DFT results

hexagonal Hf₃W₃Ge₂Si (space group P-62m)
functional: DFT (r2SCAN)
density: 13.87 g cm⁻³
mean nearest-neighbour (NN) spacing: 2.634 Å
unit cell dimension a: 7.114 Å
c: 3.444 Å
average distance from the Hf site to its 13 nearest neighbors: 2.992 Å